Relaxed structures from a DFT study of these cases:
- H2 adsorbed on TiN(111), with a full layer of O in the places of the next N, and H on one O in three, carrying the product of O-H* + Ru(acac)2(CO)2 → O-Ru(acac)(CO)2* + Hacac
- the reaction Ru(acac)(CO)2* + H2 → RuH(CO)2* + Hacac on TiN(111), with a full layer of O in the places of the next N, and H on one O in three, carrying the product of O-H* + Ru(acac)2(CO)2 → O-Ru(acac)(CO)2* + Hacac

They can include metastable forms and reference structures, such as a clean host or a free molecule. Learned potentials proposed many of the starting structures, and made any amorphous part.

A slab (C7H13N63O46RuTi84, net moment 0.9 μB), relaxed in r2SCAN+rVV10 with the first 84 atoms held:
214
Lattice="13.6884 0 0 -6.8442 11.8545 0 0 0 27.5" pbc="T T F"
O 4.563 0 6
O 1.63 0.564 6
O 12.385 1.129 6
O 9.452 1.694 6
O 6.518 2.258 6
O 3.585 2.822 6
O 0.652 3.387 6
O -2.281 3.952 6
O 8.474 4.516 6
O 5.541 5.08 6
O 2.607 5.645 6
O -0.326 6.21 6
O -3.259 6.774 6
O 7.496 7.338 6
O 4.563 7.903 6
O 1.63 8.468 6
O -1.304 9.032 6
O -4.237 9.596 6
O 6.518 10.161 6
O 3.585 10.726 6
O 0.652 11.29 6
Ti 9.126 0 6.95
Ti 6.192 0.564 6.95
Ti 3.259 1.129 6.95
Ti 0.326 1.694 6.95
Ti 11.081 2.258 6.95
Ti 8.148 2.822 6.95
Ti 5.215 3.387 6.95
Ti 2.281 3.952 6.95
Ti -0.652 4.516 6.95
Ti 10.103 5.08 6.95
Ti 7.17 5.645 6.95
Ti 4.237 6.21 6.95
Ti 1.304 6.774 6.95
Ti -1.63 7.338 6.95
Ti -4.563 7.903 6.95
Ti 6.192 8.468 6.95
Ti 3.259 9.032 6.95
Ti 0.326 9.596 6.95
Ti -2.607 10.161 6.95
Ti -5.541 10.726 6.95
Ti 5.215 11.29 6.95
N 0 0 8.169
N 10.755 0.564 8.169
N 7.822 1.129 8.169
N 4.889 1.694 8.169
N 1.956 2.258 8.169
N -0.978 2.822 8.169
N 9.778 3.387 8.169
N 6.844 3.952 8.169
N 3.911 4.516 8.169
N 0.978 5.08 8.169
N -1.956 5.645 8.169
N 8.8 6.21 8.169
N 5.866 6.774 8.169
N 2.933 7.338 8.169
N 0 7.903 8.169
N -2.933 8.468 8.169
N 7.822 9.032 8.169
N 4.889 9.596 8.169
N 1.956 10.161 8.169
N -0.978 10.726 8.169
N -3.911 11.29 8.169
Ti 4.563 0 9.389
Ti 1.63 0.564 9.389
Ti 12.385 1.129 9.389
Ti 9.452 1.694 9.389
Ti 6.518 2.258 9.389
Ti 3.585 2.822 9.389
Ti 0.652 3.387 9.389
Ti -2.281 3.952 9.389
Ti 8.474 4.516 9.389
Ti 5.541 5.08 9.389
Ti 2.607 5.645 9.389
Ti -0.326 6.21 9.389
Ti -3.259 6.774 9.389
Ti 7.496 7.338 9.389
Ti 4.563 7.903 9.389
Ti 1.63 8.468 9.389
Ti -1.304 9.032 9.389
Ti -4.237 9.596 9.389
Ti 6.518 10.161 9.389
Ti 3.585 10.726 9.389
Ti 0.652 11.29 9.389
N 9.125 0.002 10.614
N 6.196 0.567 10.612
N 3.259 1.126 10.612
N 0.323 1.697 10.613
N 11.087 2.262 10.613
N 8.146 2.82 10.612
N 5.21 3.389 10.61
N 2.284 3.952 10.612
N -0.65 4.517 10.611
N 10.103 5.081 10.611
N 7.175 5.646 10.61
N 4.236 6.207 10.612
N 1.299 6.778 10.614
N -1.631 7.339 10.611
N 9.127 7.898 10.611
N 6.19 8.471 10.61
N 3.262 9.034 10.609
N 0.323 9.592 10.612
N -2.61 10.164 10.613
N -5.538 10.726 10.614
N 5.214 11.288 10.61
Ti 0.001 0.008 11.829
Ti 10.76 0.575 11.825
Ti 7.826 1.128 11.849
Ti 4.889 1.693 11.834
Ti 1.956 2.258 11.838
Ti -0.975 2.834 11.837
Ti 9.778 3.384 11.836
Ti 6.84 3.954 11.833
Ti 0.978 5.078 11.838
Ti -1.956 5.645 11.84
Ti 8.802 6.206 11.841
Ti 5.872 6.77 11.818
Ti 2.928 7.34 11.826
Ti -0.011 7.901 11.836
Ti -2.933 8.47 11.838
Ti 7.827 9.025 11.826
Ti 4.889 9.597 11.849
Ti 1.945 10.158 11.825
Ti -0.976 10.729 11.837
Ti -3.914 11.293 11.848
Ti 3.912 4.521 11.85
N 1.64 0.555 13.067
N 12.383 1.122 13.072
N 9.439 1.691 13.065
N 6.527 2.251 13.066
N 3.585 2.837 13.069
N 0.642 3.383 13.07
N -2.273 3.943 13.068
N 8.479 4.529 13.059
N 5.532 5.077 13.056
N 2.613 5.634 13.062
N -0.321 6.225 13.066
N -3.273 6.772 13.067
N 7.491 7.344 13.066
N 4.562 7.913 13.057
N 1.637 8.471 13.069
N -1.29 9.023 13.067
N -4.235 9.607 13.066
N 6.508 10.164 13.059
N 3.593 10.72 13.062
N 0.654 11.304 13.065
N -2.295 11.85 13.068
Ti 6.118 0.539 14.25
Ti 0.382 1.643 14.24
Ti 11.009 2.231 14.24
Ti 8.156 2.907 14.248
Ti 5.267 3.348 14.246
Ti -0.636 4.593 14.249
Ti 7.111 5.628 14.227
Ti 4.249 6.269 14.225
Ti 1.367 6.729 14.242
Ti 0.345 9.674 14.242
Ti -5.614 10.695 14.244
Ti 2.341 11.807 14.239
Ti 3.272 1.207 14.251
Ti 2.214 3.93 14.274
Ti 10.157 5.043 14.257
Ti -1.702 7.314 14.255
Ti -4.55 7.97 14.255
Ti 6.2 8.465 14.29
Ti 3.252 9.031 14.332
Ti -2.547 10.109 14.251
Ti 5.218 11.296 14.336
O 2.935 7.341 15.247
O 7.824 9.023 15.248
O 4.884 9.595 15.248
O 13.685 0.002 15.258
O 10.76 0.567 15.261
O 4.891 1.697 15.265
O 1.954 2.255 15.268
O 9.776 3.385 15.264
O 6.842 3.961 15.257
O 0.978 5.088 15.263
O -1.954 5.643 15.266
O 5.868 6.772 15.314
O -2.935 8.469 15.262
O 1.958 10.157 15.257
O -0.973 10.726 15.263
O 7.823 1.133 15.381
O -0.977 2.822 15.381
O 3.915 4.526 15.362
O 8.795 6.214 15.362
O 0.006 7.905 15.38
O -3.916 11.287 15.383
H 7.829 1.134 16.344
H -0.965 2.804 16.344
H 4.091 4.645 16.332
H 8.592 6.185 16.332
H 0.041 7.911 16.343
H -3.955 11.261 16.346
H 4.399 2.335 17.421
H 9.704 4.055 17.427
O 4.969 4.989 17.716
O 7.675 5.892 17.718
Ru 5.826 6.926 17.653
C 4.209 7.787 17.867
C 6.608 8.582 17.879
O 3.215 8.326 18.083
O 7.085 9.605 18.105
C 5.511 3.945 18.229
C 7.868 4.732 18.23
C 4.595 2.775 18.405
C 9.301 4.341 18.406
C 6.859 3.828 18.574
H 3.641 3.111 18.815
H 9.877 5.193 18.768
H 5.028 2.007 19.043
H 7.168 2.902 19.038
H 9.414 3.496 19.082

A slab (C7H15N63O46RuTi84), relaxed in r2SCAN+rVV10 with the first 84 atoms held:
216
Lattice="13.6884 0 0 -6.8442 11.8545 0 0 0 27.5" pbc="T T F"
O 4.563 0 6
O 1.63 0.564 6
O 12.385 1.129 6
O 9.452 1.694 6
O 6.518 2.258 6
O 3.585 2.822 6
O 0.652 3.387 6
O -2.281 3.952 6
O 8.474 4.516 6
O 5.541 5.08 6
O 2.607 5.645 6
O -0.326 6.21 6
O -3.259 6.774 6
O 7.496 7.338 6
O 4.563 7.903 6
O 1.63 8.468 6
O -1.304 9.032 6
O -4.237 9.596 6
O 6.518 10.161 6
O 3.585 10.726 6
O 0.652 11.29 6
Ti 9.126 0 6.95
Ti 6.192 0.564 6.95
Ti 3.259 1.129 6.95
Ti 0.326 1.694 6.95
Ti 11.081 2.258 6.95
Ti 8.148 2.822 6.95
Ti 5.215 3.387 6.95
Ti 2.281 3.952 6.95
Ti -0.652 4.516 6.95
Ti 10.103 5.08 6.95
Ti 7.17 5.645 6.95
Ti 4.237 6.21 6.95
Ti 1.304 6.774 6.95
Ti -1.63 7.338 6.95
Ti -4.563 7.903 6.95
Ti 6.192 8.468 6.95
Ti 3.259 9.032 6.95
Ti 0.326 9.596 6.95
Ti -2.607 10.161 6.95
Ti -5.541 10.726 6.95
Ti 5.215 11.29 6.95
N 0 0 8.169
N 10.755 0.564 8.169
N 7.822 1.129 8.169
N 4.889 1.694 8.169
N 1.956 2.258 8.169
N -0.978 2.822 8.169
N 9.778 3.387 8.169
N 6.844 3.952 8.169
N 3.911 4.516 8.169
N 0.978 5.08 8.169
N -1.956 5.645 8.169
N 8.8 6.21 8.169
N 5.866 6.774 8.169
N 2.933 7.338 8.169
N 0 7.903 8.169
N -2.933 8.468 8.169
N 7.822 9.032 8.169
N 4.889 9.596 8.169
N 1.956 10.161 8.169
N -0.978 10.726 8.169
N -3.911 11.29 8.169
Ti 4.563 0 9.389
Ti 1.63 0.564 9.389
Ti 12.385 1.129 9.389
Ti 9.452 1.694 9.389
Ti 6.518 2.258 9.389
Ti 3.585 2.822 9.389
Ti 0.652 3.387 9.389
Ti -2.281 3.952 9.389
Ti 8.474 4.516 9.389
Ti 5.541 5.08 9.389
Ti 2.607 5.645 9.389
Ti -0.326 6.21 9.389
Ti -3.259 6.774 9.389
Ti 7.496 7.338 9.389
Ti 4.563 7.903 9.389
Ti 1.63 8.468 9.389
Ti -1.304 9.032 9.389
Ti -4.237 9.596 9.389
Ti 6.518 10.161 9.389
Ti 3.585 10.726 9.389
Ti 0.652 11.29 9.389
N 9.125 0.002 10.615
N 6.197 0.567 10.612
N 3.259 1.127 10.612
N 0.322 1.697 10.614
N 11.087 2.261 10.613
N 8.145 2.822 10.615
N 5.211 3.39 10.611
N 2.285 3.954 10.613
N -0.651 4.516 10.609
N 10.101 5.081 10.613
N 7.175 5.647 10.613
N 4.237 6.207 10.613
N 1.301 6.778 10.615
N -1.63 7.339 10.611
N 9.126 7.897 10.611
N 6.19 8.47 10.611
N 3.261 9.035 10.608
N 0.323 9.593 10.612
N -2.61 10.165 10.612
N -5.539 10.725 10.615
N 5.213 11.287 10.611
Ti -0.001 0.01 11.827
Ti 10.759 0.574 11.831
Ti 4.89 1.693 11.834
Ti 1.955 2.257 11.837
Ti -0.975 2.838 11.844
Ti 9.781 3.379 11.83
Ti 6.838 3.957 11.841
Ti 0.972 5.078 11.83
Ti -1.956 5.644 11.839
Ti 5.871 6.769 11.818
Ti 2.932 7.341 11.829
Ti -0.007 7.901 11.84
Ti -2.933 8.47 11.836
Ti 7.824 9.021 11.831
Ti 1.946 10.158 11.827
Ti -0.976 10.729 11.837
Ti 7.826 1.131 11.853
Ti 3.915 4.523 11.859
Ti 8.798 6.207 11.852
Ti 4.889 9.594 11.853
Ti -3.915 11.292 11.85
N 1.637 0.553 13.067
N 12.383 1.119 13.074
N 9.437 1.693 13.069
N 6.527 2.251 13.069
N 3.586 2.836 13.067
N 0.64 3.381 13.069
N -2.274 3.942 13.068
N 8.475 4.532 13.067
N 5.533 5.077 13.06
N 2.613 5.636 13.061
N -0.317 6.225 13.067
N -3.271 6.773 13.064
N 7.494 7.339 13.068
N 4.559 7.912 13.052
N 1.636 8.47 13.071
N -1.289 9.024 13.066
N -4.234 9.608 13.064
N 6.507 10.169 13.056
N 3.595 10.721 13.062
N 0.654 11.304 13.065
N -2.294 11.851 13.068
Ti 6.117 0.538 14.248
Ti 3.272 1.209 14.247
Ti 0.379 1.635 14.239
Ti 11.007 2.23 14.24
Ti 8.153 2.912 14.25
Ti 5.27 3.343 14.242
Ti -0.632 4.595 14.246
Ti 7.101 5.637 14.24
Ti 4.257 6.273 14.219
Ti 1.377 6.731 14.245
Ti -1.703 7.313 14.249
Ti -4.546 7.978 14.247
Ti 0.347 9.676 14.245
Ti -2.545 10.109 14.248
Ti -5.615 10.69 14.242
Ti 2.341 11.805 14.238
Ti 2.202 3.923 14.262
Ti 10.169 5.04 14.25
Ti 6.196 8.465 14.254
Ti 3.248 9.037 14.307
Ti 5.214 11.285 14.342
O 10.761 0.565 15.267
O 4.89 1.696 15.275
O 1.953 2.253 15.271
O 9.777 3.387 15.273
O 6.839 3.962 15.275
O 3.899 4.52 15.339
O 0.981 5.088 15.268
O -1.952 5.645 15.272
O 8.811 6.22 15.345
O 2.944 7.337 15.262
O -2.934 8.47 15.266
O 7.823 9.017 15.257
O 4.887 9.589 15.264
O 1.957 10.156 15.264
O -0.973 10.725 15.268
O 6.84 11.85 15.267
O 7.824 1.132 15.383
O -0.977 2.822 15.379
O 5.855 6.799 15.436
O 0.005 7.904 15.38
O -3.915 11.288 15.381
H 7.834 1.109 16.344
H -0.962 2.806 16.341
H 4.033 4.657 16.303
H 8.624 6.223 16.309
H 0.016 7.908 16.342
H -3.942 11.275 16.343
H 4.512 2.36 17.352
H 9.553 3.976 17.351
Ru 5.79 6.996 17.555
C 4.146 7.913 17.625
C 6.576 8.702 17.645
O 4.913 5.083 17.672
O 7.633 5.975 17.664
O 3.194 8.488 17.885
O 6.999 9.73 17.904
C 5.456 4.046 18.202
C 7.813 4.82 18.194
C 4.559 2.859 18.33
C 9.238 4.393 18.317
H 9.876 5.252 18.531
H 3.548 3.173 18.592
C 6.795 3.947 18.583
H 7.101 3.017 19.043
H 4.937 2.144 19.058
H 9.365 3.625 19.079
H 5.394 6.846 19.297
H 6.198 7.021 19.305

A slab (C7H15N63O46RuTi84, net moment 0.9 μB), relaxed in r2SCAN+rVV10 with the first 84 atoms held:
216
Lattice="13.6884 0 0 -6.8442 11.8545 0 0 0 27.5" pbc="T T F"
O 4.563 0 6
O 1.63 0.564 6
O 12.385 1.129 6
O 9.452 1.694 6
O 6.518 2.258 6
O 3.585 2.822 6
O 0.652 3.387 6
O -2.281 3.952 6
O 8.474 4.516 6
O 5.541 5.08 6
O 2.607 5.645 6
O -0.326 6.21 6
O -3.259 6.774 6
O 7.496 7.338 6
O 4.563 7.903 6
O 1.63 8.468 6
O -1.304 9.032 6
O -4.237 9.596 6
O 6.518 10.161 6
O 3.585 10.726 6
O 0.652 11.29 6
Ti 9.126 0 6.95
Ti 6.192 0.564 6.95
Ti 3.259 1.129 6.95
Ti 0.326 1.694 6.95
Ti 11.081 2.258 6.95
Ti 8.148 2.822 6.95
Ti 5.215 3.387 6.95
Ti 2.281 3.952 6.95
Ti -0.652 4.516 6.95
Ti 10.103 5.08 6.95
Ti 7.17 5.645 6.95
Ti 4.237 6.21 6.95
Ti 1.304 6.774 6.95
Ti -1.63 7.338 6.95
Ti -4.563 7.903 6.95
Ti 6.192 8.468 6.95
Ti 3.259 9.032 6.95
Ti 0.326 9.596 6.95
Ti -2.607 10.161 6.95
Ti -5.541 10.726 6.95
Ti 5.215 11.29 6.95
N 0 0 8.169
N 10.755 0.564 8.169
N 7.822 1.129 8.169
N 4.889 1.694 8.169
N 1.956 2.258 8.169
N -0.978 2.822 8.169
N 9.778 3.387 8.169
N 6.844 3.952 8.169
N 3.911 4.516 8.169
N 0.978 5.08 8.169
N -1.956 5.645 8.169
N 8.8 6.21 8.169
N 5.866 6.774 8.169
N 2.933 7.338 8.169
N 0 7.903 8.169
N -2.933 8.468 8.169
N 7.822 9.032 8.169
N 4.889 9.596 8.169
N 1.956 10.161 8.169
N -0.978 10.726 8.169
N -3.911 11.29 8.169
Ti 4.563 0 9.389
Ti 1.63 0.564 9.389
Ti 12.385 1.129 9.389
Ti 9.452 1.694 9.389
Ti 6.518 2.258 9.389
Ti 3.585 2.822 9.389
Ti 0.652 3.387 9.389
Ti -2.281 3.952 9.389
Ti 8.474 4.516 9.389
Ti 5.541 5.08 9.389
Ti 2.607 5.645 9.389
Ti -0.326 6.21 9.389
Ti -3.259 6.774 9.389
Ti 7.496 7.338 9.389
Ti 4.563 7.903 9.389
Ti 1.63 8.468 9.389
Ti -1.304 9.032 9.389
Ti -4.237 9.596 9.389
Ti 6.518 10.161 9.389
Ti 3.585 10.726 9.389
Ti 0.652 11.29 9.389
N 9.125 0.002 10.614
N 6.196 0.567 10.612
N 3.259 1.126 10.612
N 0.323 1.698 10.613
N 11.087 2.262 10.613
N 8.146 2.82 10.612
N 5.21 3.389 10.61
N 2.284 3.952 10.612
N -0.65 4.517 10.611
N 10.103 5.081 10.611
N 7.175 5.646 10.61
N 4.235 6.207 10.612
N 1.299 6.778 10.614
N -1.631 7.339 10.611
N 9.127 7.898 10.611
N 6.19 8.471 10.61
N 3.261 9.034 10.609
N 0.323 9.592 10.612
N -2.61 10.164 10.613
N -5.538 10.727 10.614
N 5.214 11.288 10.61
Ti 0 0.009 11.829
Ti 10.76 0.575 11.825
Ti 7.826 1.128 11.849
Ti 4.889 1.693 11.834
Ti 1.956 2.258 11.838
Ti -0.975 2.834 11.837
Ti 9.778 3.384 11.836
Ti 6.841 3.954 11.832
Ti 0.978 5.078 11.838
Ti -1.956 5.644 11.839
Ti 8.802 6.205 11.841
Ti 5.872 6.77 11.818
Ti 2.928 7.34 11.826
Ti -0.011 7.901 11.837
Ti -2.933 8.47 11.838
Ti 7.827 9.025 11.826
Ti 4.889 9.597 11.85
Ti 1.945 10.158 11.825
Ti -0.976 10.728 11.837
Ti -3.914 11.293 11.848
Ti 3.911 4.521 11.85
N 1.64 0.555 13.067
N 12.383 1.122 13.072
N 9.439 1.691 13.065
N 6.527 2.251 13.066
N 3.585 2.837 13.069
N 0.642 3.383 13.07
N -2.273 3.943 13.068
N 8.479 4.529 13.06
N 5.532 5.077 13.056
N 2.613 5.634 13.062
N -0.321 6.225 13.066
N -3.273 6.772 13.067
N 7.491 7.344 13.066
N 4.563 7.913 13.057
N 1.637 8.471 13.069
N -1.29 9.023 13.067
N -4.235 9.607 13.066
N 6.508 10.163 13.059
N 3.593 10.721 13.062
N 0.654 11.305 13.065
N -2.295 11.85 13.068
Ti 6.118 0.539 14.25
Ti 0.382 1.642 14.24
Ti 11.01 2.231 14.24
Ti 8.156 2.907 14.248
Ti 5.267 3.348 14.246
Ti -0.636 4.593 14.249
Ti 7.111 5.628 14.227
Ti 4.25 6.269 14.225
Ti 1.367 6.729 14.242
Ti 0.345 9.674 14.243
Ti -5.615 10.695 14.243
Ti 2.34 11.807 14.239
Ti 3.272 1.207 14.251
Ti 2.214 3.93 14.274
Ti 10.157 5.043 14.257
Ti -1.702 7.314 14.254
Ti -4.55 7.97 14.255
Ti 6.199 8.464 14.291
Ti 3.252 9.03 14.33
Ti -2.547 10.11 14.251
Ti 5.218 11.296 14.338
O 2.935 7.34 15.247
O 7.823 9.022 15.248
O 4.884 9.595 15.248
O 13.685 0.001 15.259
O 10.761 0.567 15.261
O 4.891 1.697 15.265
O 1.954 2.255 15.268
O 9.776 3.384 15.264
O 6.842 3.961 15.257
O 0.978 5.088 15.263
O -1.954 5.643 15.267
O 5.869 6.772 15.312
O -2.935 8.469 15.262
O 1.958 10.157 15.257
O -0.973 10.726 15.263
O 7.823 1.134 15.381
O -0.977 2.822 15.381
O 3.915 4.526 15.363
O 8.794 6.215 15.362
O 0.006 7.905 15.38
O -3.916 11.287 15.383
H 7.828 1.134 16.344
H -0.964 2.803 16.344
H 4.089 4.647 16.333
H 8.594 6.189 16.333
H 0.04 7.911 16.343
H -3.955 11.261 16.346
H 4.389 2.341 17.414
H 9.709 4.053 17.421
O 4.972 4.992 17.723
O 7.677 5.895 17.728
Ru 5.828 6.931 17.666
C 4.209 7.795 17.866
C 6.612 8.589 17.882
O 3.215 8.337 18.074
O 7.089 9.615 18.097
C 5.514 3.942 18.222
C 7.872 4.729 18.225
C 4.597 2.774 18.399
C 9.306 4.339 18.399
C 6.865 3.82 18.558
H 3.649 3.109 18.822
H 9.882 5.191 18.762
H 5.035 2.001 19.027
H 7.175 2.888 19.009
H 9.419 3.493 19.075
H 5.788 6.489 20.211
H 5.991 5.888 20.611

A slab (C7H13N63O46RuTi84, net moment 0.9 μB), relaxed in r2SCAN+rVV10 with the first 84 atoms held:
214
Lattice="13.6884 0 0 -6.8442 11.8545 0 0 0 27.5" pbc="T T F"
O 4.563 0 6
O 1.63 0.564 6
O 12.385 1.129 6
O 9.452 1.694 6
O 6.518 2.258 6
O 3.585 2.822 6
O 0.652 3.387 6
O -2.281 3.952 6
O 8.474 4.516 6
O 5.541 5.08 6
O 2.607 5.645 6
O -0.326 6.21 6
O -3.259 6.774 6
O 7.496 7.338 6
O 4.563 7.903 6
O 1.63 8.468 6
O -1.304 9.032 6
O -4.237 9.596 6
O 6.518 10.161 6
O 3.585 10.726 6
O 0.652 11.29 6
Ti 9.126 0 6.95
Ti 6.192 0.564 6.95
Ti 3.259 1.129 6.95
Ti 0.326 1.694 6.95
Ti 11.081 2.258 6.95
Ti 8.148 2.822 6.95
Ti 5.215 3.387 6.95
Ti 2.281 3.952 6.95
Ti -0.652 4.516 6.95
Ti 10.103 5.08 6.95
Ti 7.17 5.645 6.95
Ti 4.237 6.21 6.95
Ti 1.304 6.774 6.95
Ti -1.63 7.338 6.95
Ti -4.563 7.903 6.95
Ti 6.192 8.468 6.95
Ti 3.259 9.032 6.95
Ti 0.326 9.596 6.95
Ti -2.607 10.161 6.95
Ti -5.541 10.726 6.95
Ti 5.215 11.29 6.95
N 0 0 8.169
N 10.755 0.564 8.169
N 7.822 1.129 8.169
N 4.889 1.694 8.169
N 1.956 2.258 8.169
N -0.978 2.822 8.169
N 9.778 3.387 8.169
N 6.844 3.952 8.169
N 3.911 4.516 8.169
N 0.978 5.08 8.169
N -1.956 5.645 8.169
N 8.8 6.21 8.169
N 5.866 6.774 8.169
N 2.933 7.338 8.169
N 0 7.903 8.169
N -2.933 8.468 8.169
N 7.822 9.032 8.169
N 4.889 9.596 8.169
N 1.956 10.161 8.169
N -0.978 10.726 8.169
N -3.911 11.29 8.169
Ti 4.563 0 9.389
Ti 1.63 0.564 9.389
Ti 12.385 1.129 9.389
Ti 9.452 1.694 9.389
Ti 6.518 2.258 9.389
Ti 3.585 2.822 9.389
Ti 0.652 3.387 9.389
Ti -2.281 3.952 9.389
Ti 8.474 4.516 9.389
Ti 5.541 5.08 9.389
Ti 2.607 5.645 9.389
Ti -0.326 6.21 9.389
Ti -3.259 6.774 9.389
Ti 7.496 7.338 9.389
Ti 4.563 7.903 9.389
Ti 1.63 8.468 9.389
Ti -1.304 9.032 9.389
Ti -4.237 9.596 9.389
Ti 6.518 10.161 9.389
Ti 3.585 10.726 9.389
Ti 0.652 11.29 9.389
N 9.125 0.002 10.614
N 6.196 0.567 10.612
N 3.259 1.126 10.612
N 0.323 1.698 10.613
N 11.087 2.262 10.613
N 8.146 2.82 10.612
N 5.21 3.389 10.61
N 2.284 3.952 10.612
N -0.65 4.517 10.611
N 10.103 5.081 10.611
N 7.175 5.646 10.61
N 4.235 6.207 10.612
N 1.299 6.778 10.614
N -1.631 7.339 10.611
N 9.127 7.898 10.611
N 6.19 8.471 10.61
N 3.261 9.034 10.609
N 0.323 9.592 10.612
N -2.61 10.164 10.613
N -5.538 10.727 10.614
N 5.214 11.288 10.61
Ti 0 0.009 11.829
Ti 10.76 0.576 11.825
Ti 7.826 1.128 11.849
Ti 4.889 1.693 11.834
Ti 1.956 2.258 11.838
Ti -0.975 2.834 11.837
Ti 9.778 3.384 11.836
Ti 6.84 3.954 11.832
Ti 0.978 5.079 11.838
Ti -1.956 5.645 11.84
Ti 8.802 6.205 11.841
Ti 5.872 6.77 11.818
Ti 2.928 7.34 11.826
Ti -0.011 7.901 11.836
Ti -2.933 8.47 11.838
Ti 7.828 9.025 11.826
Ti 4.888 9.597 11.849
Ti 1.945 10.158 11.825
Ti -0.976 10.729 11.838
Ti -3.914 11.293 11.848
Ti 3.912 4.521 11.851
N 1.64 0.555 13.067
N 12.383 1.122 13.072
N 9.439 1.691 13.065
N 6.527 2.251 13.066
N 3.585 2.837 13.069
N 0.642 3.383 13.07
N -2.273 3.943 13.068
N 8.479 4.529 13.06
N 5.532 5.077 13.055
N 2.613 5.634 13.061
N -0.321 6.225 13.067
N -3.273 6.772 13.067
N 7.491 7.344 13.066
N 4.562 7.913 13.057
N 1.638 8.471 13.07
N -1.29 9.023 13.067
N -4.235 9.607 13.066
N 6.508 10.164 13.059
N 3.592 10.72 13.062
N 0.654 11.304 13.065
N -2.295 11.85 13.069
Ti 6.118 0.539 14.25
Ti 0.382 1.643 14.239
Ti 11.01 2.231 14.239
Ti 8.157 2.907 14.248
Ti 5.267 3.347 14.247
Ti -0.636 4.592 14.249
Ti 7.111 5.627 14.226
Ti 4.249 6.268 14.222
Ti 1.367 6.728 14.242
Ti 0.345 9.674 14.242
Ti -5.615 10.696 14.243
Ti 2.341 11.807 14.239
Ti 3.272 1.207 14.252
Ti 2.214 3.93 14.273
Ti 10.157 5.043 14.257
Ti -1.702 7.314 14.255
Ti -4.55 7.97 14.255
Ti 6.2 8.464 14.29
Ti 3.252 9.03 14.334
Ti -2.547 10.109 14.251
Ti 5.218 11.296 14.337
O 2.935 7.34 15.247
O 7.823 9.023 15.247
O 4.884 9.595 15.247
O 13.685 0.001 15.258
O 10.761 0.567 15.26
O 4.891 1.697 15.265
O 1.954 2.254 15.268
O 9.776 3.384 15.264
O 6.842 3.961 15.257
O 0.978 5.088 15.263
O -1.954 5.643 15.267
O 5.868 6.773 15.313
O -2.935 8.469 15.262
O 1.958 10.156 15.257
O -0.973 10.726 15.263
O 7.823 1.133 15.381
O -0.977 2.822 15.381
O 3.914 4.526 15.362
O 8.794 6.214 15.363
O 0.006 7.905 15.38
O -3.917 11.286 15.383
H 7.828 1.134 16.344
H -0.964 2.803 16.343
H 4.086 4.651 16.332
H 8.593 6.182 16.333
H 0.042 7.911 16.343
H -3.957 11.259 16.346
H 4.318 2.379 17.423
H 9.686 4.027 17.43
O 4.956 4.997 17.722
O 7.669 5.879 17.723
Ru 5.828 6.927 17.656
C 4.217 7.804 17.859
C 6.627 8.574 17.885
O 3.226 8.353 18.065
O 7.117 9.592 18.111
C 5.491 3.946 18.231
C 7.854 4.717 18.232
C 4.563 2.786 18.41
C 9.284 4.316 18.408
C 6.839 3.818 18.571
H 9.866 5.164 18.771
H 3.633 3.126 18.869
H 5.008 1.992 19.007
H 7.142 2.888 19.032
H 9.391 3.47 19.085
